DFT results

r2SCAN on HSE06 geometries predicts that lithium substituting for gallium paired with silicon substituting for gallium in monoclinic Ga2O3 (charge +1, spin 1, on the Ga site with 4 O at a mean 1.84 Å and the Ga site with 4 O at a mean 1.84 Å, about C1 symmetry) has a total gallium spin population of -0.04 electrons, a total lithium spin population of -0.01 electrons, a total oxygen spin population of 2.05 electrons and a total silicon spin population of 0.00 electrons.